Calculated properties

elementary step TiF3* + * → TiF2* + F* on C54-TiSi2(111) with Si termination / optB88-vdW//rev-vdW-DF2 (remark: this method puts whole depositions too far uphill) / surface reaction energy ΔE, each adsorbate in its own cell: 0.34 eV
NH2/NH-terminated amorphous Si3N4 (4.3 NH2/nm², 4.3 NH/nm²), reaction [CH3O3S]* + Hf(NMe2)4 → NMe2* + [CH3O3S]Hf(NMe2)3 (Hf(NMe2)4 = tetrakis(dimethylamido)hafnium) at a full inhibitor layer of methanesulfonic acid (bound by MeSO3H + NH2* → CH3SO3* + NH3; 3.4 per nm²), cell footprint 1.16 nm² / r²SCAN+rVV10 (remark: an unconfirmed saddle; one patch of a glass that a learned potential made; the slab has a lower form) / qB(reacting Si, TS) from Bader charge analysis: 3.08 e / qB(reacting O, TS) from Bader charge analysis: -1.50 e / qB(reacting Hf, TS) from Bader charge analysis: 2.46 e / qB(reacting N, TS) from Bader charge analysis: -1.21 e
dissociation of adsorbed cyclo[CCHCH(O)CHCHCH] into cyclo[CCH(O)CHCCHCH]* and H* on W(110) / harmonic transition-state theory on optB88-vdW//rev-vdW-DF2 (remark: the same calculation in rev-vdW-DF2 missed its lab check on barriers) / log10 of the forward rate coefficient in s⁻¹ at 200 °C: 2.0 / log10 of the forward rate coefficient in s⁻¹ at 300 °C: 3.9 / log10 of the forward rate coefficient in s⁻¹ at 400 °C: 5.3 / lg(k_rev/s⁻¹) at 300 °C, site-normalised, unit coverages: 5.0
baddeleyite-type hafnia, point defect Cd_Hf, total magnetic moment 2 μB for q = +2 and 1 μB for q = +1 / DFT-HSE06 (remark: the same atoms are lower as another defect) / mass-weighted atomic displacement between the relaxed +2 and +1 charge states: 3.17 amu^½ Å / maximum displacement of any atom between the q = +2 and q = +1 geometries: 0.14 angstrom
a 6-atom Au cluster on monolayer h-BN, lowest form found, unreacted with the surface / rev-vdW-DF2 (remark: the same calculation in r2SCAN+rVV10 missed its lab check) / energy released per atom when isolated adatoms aggregate into the cluster (positive if exothermic): 1.74 eV / dissociation energy for loss of one atom as an isolated adatom: 2.93 eV / formation energy per atom relative to the bulk metal: 1.25 eV / per-atom atomization energy of the supported cluster, to free atoms and the bare surface: 2.12 eV / E_4 + E_2 − EN (adsorbed clusters, N the total number of atoms): 1.90 eV / E_3 + E_3 − EN (adsorbed clusters, N the total number of atoms): 3.35 eV
reaction Al(CH3)2Br(a) → Al(CH3)2(a) + Br(a) on Al-terminated γ-TiAl(110) / rev-vdW-DF2 / Al-Br bond length in the transition state (breaking bond): 3.13 angstrom / rigid-slab imaginary frequency at the first-order saddle point, given as a positive number: 36 cm⁻¹ / net Bader charge of the adsorbate at the transition state: -1.24 e / ZPE correction to the forward barrier: 0.00 eV
gas-phase dissociative ionization e⁻ + SbH2(vinyl) → SbH2 + C2H3⁺ + 2 e⁻ / PBE0-D3(BJ)//ωB97X-D3(BJ) (remark: not checked against measurements) / 0 K thermochemical threshold energy: 11.38 eV
Si at the grain boundary of a Σ3 (112)[1-10] symmetric tilt bicrystal of fcc Rh, substituted for Rh, areal solute concentration 1.41 atoms/nm² / r²SCAN + Landauer transport (remark: this method missed its lab check on pure metals' clean boundaries; may not be converged) / additional specific resistance due to the solute: 0.062 fΩ m² / specific resistance: 0.430 fΩ m² / mean electron reflectance: 49.9 % / Landauer conductance per unit cross-sectional area: 1.160 ×10¹⁵ S/m²